Computed values

SiH2CH3 adsorbed on Si-terminated NbSi2(10-12) precovered with 9.1 Cl per nm² (1.53 nm² cell) was studied in optB88-vdW//rev-vdW-DF2 (remark: the same calculation in rev-vdW-DF2 missed its lab check on clean surfaces; the surface itself rearranges; the layer rearranges into a higher form than its reference, and a lower one may exist; the layer has a lower arrangement that the search missed; the search may have missed a lower arrangement of the layer; may include a further rebuilding of the surface), where its formation energy (against CH4(g), SiH4(g) and H2(g)) equals 0.12 eV and its change in adsorption energy from the clean surface (positive if weaker) equals 0.76 eV.
Within r²SCAN+rVV10//rev-vdW-DF2, atomic C adsorbed on Al/Cu-terminated θ-CuAl2(101) (remark: the same calculation in rev-vdW-DF2 missed its lab check; the surface itself rearranges) is found to have a formation energy (against CH4(g) and H2(g)) of 2.41 eV.
Within r²SCAN+rVV10//rev-vdW-DF2, atomic H adsorbed on Ir(211) precovered with 7.3 CO per nm² (1.09 nm² cell) (remark: the same calculation in rev-vdW-DF2 missed its lab check on clean surfaces; the layer rearranges into a lower form than its reference) is found to have a formation energy (against H2(g)) of -0.66 eV and a change in adsorption energy from the clean surface (positive if weaker) of 0.25 eV.
Within HSE06, an O vacancy in amorphous In-Sn-Zn oxide (In:Sn:Zn = 4:1:1) (mean over 4 sites with 4 In around the O site, Fermi level at the conduction band minimum, against ½O2) (remark: a learned potential made the glass; not checked against measurements) is found to have a formation energy (charge +2) of 2.33 eV.
Within HSE06, a Si vacancy near the SiO2/4H-SiC(11-20) interface (3.8 Å into the 4H-SiC from interface 1, at a site bonded to 4 C, Fermi level at the VBM of 4H-SiC, against Si) (remark: one site in one model; the defect moves or rebonds away from this site; not checked against measurements) is found to have a formation energy (charge +2) of 4.07 eV, a formation energy (charge +1) of 5.21 eV and a formation energy (charge 0) of 7.24 eV.
Within r²SCAN+rVV10//rev-vdW-DF2, adsorbed CH3N(CH3)CH2CH2N on Al-terminated Ni2Al3(10-11) (remark: the same calculation in rev-vdW-DF2 missed its lab check) is found to have a formation energy (against CH4(g), NH3(g) and H2(g)) of 2.16 eV.
a Si vacancy near the interface of Al2O3 on Si(001) (8.6 Å into the Si from interface 1, the upper (001) face of Si against Al2O3, at a site bonded to 4 Si, Fermi level at the VBM of Si, against Si) was studied in HSE06 (remark: one site in one model; not checked against measurements), where its formation energy (charge -2) equals 5.78 eV.
an O vacancy near the interface of amorphous SiO2 on β-Ga2O3(-201) (3.7 Å into the β-Ga2O3 from interface 1, at a site bonded to 3 Ga, Fermi level at the VBM of β-Ga2O3, against O2 molecules) was studied in HISS (remark: one site in one model; a nearby site is lower; a lower state of another sort isn't counted; not converged with the cell's size; not checked against measurements), where its formation energy (charge +2) equals -1.92 eV.